Al1 Ge2 K3 Li2 S8 (P1), temperature: 300 / r²SCAN / phonon thermal conductivity κph in the direction where it is highest, from the Boltzmann equation with r2SCAN at room temperature 0.76 W/(m·K) / lattice contribution to the thermal conductivity at room temperature (directional average, single isotope per element, r2SCAN + BTE) 0.50 W/(m·K) / four-phonon (4ph) share of scattering among the phonons responsible for heat transport at room temperature from the Peierls–Boltzmann equation in r2SCAN 23.1 % / Λ at κ_cum/κL = 0.5 (r2SCAN phonon BTE, 300 K) 5.6 nm / lattice contribution to the thermal conductivity along a at room temperature (Boltzmann transport, r2SCAN functional) 0.40 W/(m·K) / κ_lat,b (300 K, BTE, r2SCAN) 0.43 W/(m·K)
ZnGaAl2 (R3m) / r2SCAN+rVV10 / shear modulus 22 GPa / elastic modulus 61 GPa
Li1 Ru1 Si1 V1 (F-43m) / r²SCAN / total magnetic moment per atom 0.00 μ_B/atom
Sc2 Se4 Sn1 (Pnma) / r2SCAN+rVV10 with the gap of HSE06, with independent particles / imaginary refractive index k of the film at 365 nm 2.15 / thin-film refractive index (n) at λ = 365 nm 4.17
PbMgS2 (R-3m), (10-11) surface / r²SCAN / surface energy 0.38 J m⁻²
Al2 Hf3 Nb2 Zr1 (Pm) / r2SCAN, at 300 K with vibrations / r2SCAN volume at room temperature including vibrational effects 19.57 Å³ per atom
PbSnSbO6 (P312) / r2SCAN, from the Fermi surface / ⟨ħω_p⟩ 2.65 eV
Bi2 Ca1 O4 (C2/m) / r²SCAN / calculated Eg 3.16 eV
Pr1 S6 Sb3(10-2) surface (P21/m) / r2SCAN+rVV10 / surface energy 0.31 J m⁻²
Ge1 Li1 (I41/amd) / r²SCAN / width of the spectral range with hyperbolic behavior 0.00 eV / C* value in CIELAB colour space 1 / CIE 1976 lightness (L*) 85 / a* 1 / b* color value (+ yellow, − blue) 0.0 / lowest of the three principal plasma energies 4.01 eV
O7 Si2 V2 (P-1) / r2SCAN+U / bulk modulus B0 175 GPa
Cu2 Ge1 O8 Pb2 Si1 Tl2 (P-1) / r2SCAN+U / ΔEf -1.53 eV/atom
Ba1 S7 (C2) / HSE06 / calculated Eg 2.73 eV
CdPb (I41md) / r²SCAN / atomic volume 28.3 Å³ per atom
ScC2O4N2H4F (P4/n) / HSE06 / total magnetic moment per atom 0.00 μ_B/atom
Be1 Pd1 Se2 (P-4m2) / r²SCAN / shear modulus 25 GPa / elastic modulus 68 GPa
Hf5TiN5 (C2/m) / r2SCAN with the coupling to phonons / electronic specific heat coefficient γ calculated with r2SCAN 13.10 mJ/(mol K²)
Be7 Mg1 Te8 (Cmc21) / r2SCAN+rVV10 / atomic volume 23.6 Å³ per atom
I2 Mg1 Sb2 (R-3m) / HSE06+D3 / ΔEf -0.65 eV/atom
AlSi3O3N3 (Amm2) / r²SCAN / density 3.11 g/cm3 / E_coh 6.11 eV/atom
HgTe3 (Im-3m) / r2SCAN+rVV10 / density 8.14 g/cm3 / decomposition energy (negative if stable) 36 meV/atom / E_coh 2.11 eV/atom / DOS(EF) 0.33 per eV per atom
C2 N1 O2 Sc6 (C2/m) / PBEsol / bulk modulus B0 154 GPa
Ca2 O8 Sb2 Zn1 (C2/m) / r2SCAN+rVV10 / total magnetic moment per atom 0.00 μ_B/atom
Ni7 Zn1 (Fm-3m) / r²SCAN / atomic volume 10.7 Å³ per atom
In1 La1 O8 W2 (I-4) / r²SCAN / density 6.81 g/cm3 / decomposition energy (negative if stable) 59 meV/atom / E_coh 6.25 eV/atom
Nb1 O4 Sb1 (Pna21) / Meep, on r2SCAN with the gap of HSE06 / flat-lens zone efficiency η under 365 nm illumination 90 %
Al2GeO5 (Pnnm) / HSE06 / calculated Eg 5.74 eV
thallium antimony disulfide (P21/c) / r2SCAN+rVV10 / total magnetic moment per atom 0.00 μ_B/atom
Mo1 N2 Zn1 (P63mc) / r2SCAN+rVV10 / density 7.54 g/cm3 / decomposition energy (negative if stable) -6 meV/atom / E_coh 4.81 eV/atom
B1 Sn3 Th5 (P63/mcm) / PBEsol / phonon contribution to the resistivity at room temperature along the best-conducting axis 46.01 micro-ohm cm / electrical resistivity anisotropy ratio (max/min) 4.10 / phonon-limited electrical resistivity at 77 K from the Ziman formula 19.10 micro-ohm cm / temperature coefficient of the phonon-limited resistivity at room temperature 0.351 % per K / Drude scattering time τ at room temperature 7.9 fs / unscreened plasma energy ħω_p calculated with the PBEsol functional 2.58 eV
Ca3Sc2S5 (R-3m), wavelength: 555, thickness: 200 / r2SCAN, from the optical spectrum / Drude plasma energy ħω_p 3.39 eV
Bi1 Cs1 Sn1 (Cmc21) / r²SCAN / atomic volume 44.1 Å³ per atom